Calculations on a sheet of NiSnO2 with PBEsol (remark: doubtful: it includes the strain energy of another functional's geometry) yield an enthalpy of formation of -0.92 eV atom⁻¹. With MACE-MPA-0 (machine-learned potential), we obtain for K2NaNb3O9 (P3m1) an enthalpy of formation of -2.59 eV atom⁻¹. With PW91, we obtain for GeSi5N8 (Pm) (remark: doubtful: it includes the strain energy of another functional's geometry) an enthalpy of formation of -0.87 eV atom⁻¹. Calculations on Hf3C2N (I4/mmm) with PBEsol yield an enthalpy of formation of -1.40 eV atom⁻¹. Calculations on PtNiZn2 (Pmmm) with PBEsol yield an enthalpy of formation of -0.41 eV atom⁻¹. Calculations on IrAgSi2 (Pmn2_1) with PBEsol yield an enthalpy of formation of -0.19 eV atom⁻¹. With PBE, we obtain for Sc2InAl2N5 (C2/m) an enthalpy of formation of -1.08 eV atom⁻¹. Calculations on a two-dimensional (2D) nanosheet of Sn2GeSe6 (C2/m) (1-layer) with MACE-MPA-0+D3(BJ) (machine-learned potential) yield an enthalpy of formation of -0.23 eV atom⁻¹. With PET-OMat-S (machine-learned potential), we obtain for CuAg7Cd4 (P-3m1) an enthalpy of formation of 0.04 eV atom⁻¹. Calculations on CsTlClI (P4mm) with PBEsol yield an enthalpy of formation of -1.35 eV atom⁻¹. Calculations on HfTiS4 (Pc) with PET-OMAD-S (machine-learned potential) yield an enthalpy of formation of -1.39 eV atom⁻¹. With PBEsol, we obtain for BaCaMoWO8 (I-4) an enthalpy of formation of -2.62 eV atom⁻¹. Calculations on K2TaAsO6 (Fm-3m) with PBE yield an enthalpy of formation of -1.93 eV atom⁻¹. Calculations on Cr2MoO9 (Cmmm) with PBEsol yield an enthalpy of formation of -1.54 eV atom⁻¹. With PET-MAD-S 1.6 (machine-learned potential), we obtain for Sc4InN5 (C2/m) an enthalpy of formation of -1.76 eV atom⁻¹. Calculations on InGa3Al2P6 (P3m1) with PET-OMat-S (machine-learned potential) yield an enthalpy of formation of -0.44 eV atom⁻¹. Calculations on a sheet of VNi3Te8 (C2/m) (1 layer) with rVV10 yield an enthalpy of formation of -0.01 eV atom⁻¹. With PBE, we obtain for Hf2TiSnO8 (P2) an enthalpy of formation of -2.90 eV atom⁻¹. With AM05, we obtain for MgSnO2 (P21/m) (remark: doubtful: it includes the strain energy of another functional's geometry) an enthalpy of formation of -1.76 eV atom⁻¹. Calculations on Ag8SO3 (F-43m) with SevenNet-l3i5+D3(BJ) (machine-learned potential) yield an enthalpy of formation of 0.06 eV atom⁻¹. Calculations on MgCdSe2 (I-42d) with MACE-MPA-0 (machine-learned potential) yield an enthalpy of formation of -0.94 eV atom⁻¹. With AM05, we obtain for Sc2Ga3AlN6 (Cm) an enthalpy of formation of -1.12 eV atom⁻¹. With TPSS, we obtain for Pb2SSe (P4/mmm) (remark: doubtful: it includes the strain energy of another functional's geometry) an enthalpy of formation of -0.57 eV atom⁻¹. With SevenNet-0+D3(BJ) (machine-learned potential), we obtain for Cd2PCl (P3m1) an enthalpy of formation of -0.38 eV atom⁻¹. Calculations on Ti2TaVGe4Si4 (C222) with PBEsol yield an enthalpy of formation of -0.48 eV atom⁻¹. Calculations on β-PtI2 (P21/c) with PBEsol yield an enthalpy of formation of -0.35 eV atom⁻¹. When PtI2 (phase not stated) is measured, the formation enthalpy is -16.7 kJ/mol (298 K). With PBE+D3, we obtain for a two-dimensional (2D) nanosheet of AlB3N4 an enthalpy of formation of -0.90 eV atom⁻¹. Calculations on Ga3B3AsSb5 (Cm) with PET-OMat-S (machine-learned potential) yield an enthalpy of formation of 0.23 eV atom⁻¹. Calculations on Na2BrCl (P4/mmm) with PBEsol yield an enthalpy of formation of -1.76 eV atom⁻¹. Calculations on Hf3ZrO8 (P1) with MACE-MPA-0+D3(BJ) (machine-learned potential) yield an enthalpy of formation of -3.73 eV atom⁻¹. With LDA, we obtain for VMoAs2 (P-3m1) (remark: doubtful: it includes the strain energy of another functional's geometry) an enthalpy of formation of -0.40 eV atom⁻¹. Calculations on Sc2O3 (R3m) with PW91 (remark: doubtful: it includes the strain energy of another functional's geometry) yield an enthalpy of formation of -3.55 eV atom⁻¹. When Sc2O3 (Ia-3) is measured, the formation enthalpy is -455.4 kcal/mol (298 K).